Calculated properties

When the reaction Mo(CO)6 → Mo(CO)5* + CO* (and then CO leaves to the gas) on Cu(100)-c(2×2)-Cl (fourfold hollow sites) (1.01 nm² slab cell, gas phase at 10 Pa) is calculated with transition-state theory on rev-vdW-DF2//r2SCAN+rVV10 (remark: this method missed its lab check on sticking probabilities; an upper limit), the log10 of the net rate per site in s⁻¹, ignoring competing reactions (150 °C) is -13.8, the log10 of the net rate per site in s⁻¹, ignoring competing reactions (250 °C) is -11.0, the log10 of the net rate per site in s⁻¹, ignoring competing reactions (350 °C) is -9.1 and the log10 of the net rate per site in s⁻¹, ignoring competing reactions (450 °C) is -7.7. When the reaction HfCp(NMe2)3 → C11H22HfN3* + H* (by C-H scission; HfCp(NMe2)3 = (cyclopentadienyl)tris(dimethylamido)hafnium) at a full inhibitor layer of aniline (bound by aniline → C6H6N* + ½ H2; 2.7 per nm²), less one molecule per cell, on bare W(110) (1.48 nm² cell, gas at 10 Pa) is calculated with transition-state theory on rev-vdW-DF2//r2SCAN+rVV10 (remark: not checked against measurements; an unconfirmed saddle; assumes that the H is carried off; its electronic state is in doubt; with estimated vibrations), the log10 of the net rate per site in s⁻¹, ignoring competing reactions (150 °C) is 2.7, the log10 of the net rate per site in s⁻¹, ignoring competing reactions (250 °C) is 0.9 and the log10 of the net rate per site in s⁻¹, ignoring competing reactions (350 °C) is -0.4. When the reaction O-H* + MoCp2H2 → O-MoH(C5H5)2* + H2 (MoCp2H2 = bis(cyclopentadienyl)dihydridomolybdenum) on amorphous Ta2O5 film surface with an areal OH density of 4.7/nm² (1.27 nm² slab cell, gas phase at 10 Pa) is calculated with transition-state theory on HSE06-D3(BJ)//r2SCAN+rVV10 (remark: r2SCAN+rVV10 missed its lab check on sticking probabilities; a lower path may exist; a structure isn't fully relaxed; one patch of a glass that a learned potential made; the slab has a lower form), the log10 of the net rate per site in s⁻¹, ignoring competing reactions (150 °C) is -6.0, the log10 of the net rate per site in s⁻¹, ignoring competing reactions (250 °C) is -2.5, the log10 of the net rate per site in s⁻¹, ignoring competing reactions (350 °C) is -1.5 and the log10 of the net rate per site in s⁻¹, ignoring competing reactions (450 °C) is -1.4. When the reaction HfCp(NMe2)3 → C11H22HfN3* + H* (by C-H scission; HfCp(NMe2)3 = (cyclopentadienyl)tris(dimethylamido)hafnium) at a full inhibitor layer of octylphosphonic acid (bound by OctPO3H2 → PC8H18O3* + ½ H2; 5.7 per nm²), less one molecule per cell, on clean Ru(0001) (1.57 nm² slab cell, gas phase at 10 Pa) is calculated with transition-state theory on rev-vdW-DF2//r2SCAN+rVV10 (remark: not checked against measurements; from a constrained structure, not a true saddle; the final products' energy is unknown; the inhibitors move aside, over an unknown barrier; the reference layer relaxed to a lower form; with estimated vibrations), the log10 of the net rate per site in s⁻¹, ignoring competing reactions (150 °C) is -85.3, the log10 of the net rate per site in s⁻¹, ignoring competing reactions (250 °C) is -70.3 and the log10 of the net rate per site in s⁻¹, ignoring competing reactions (350 °C) is -60.1.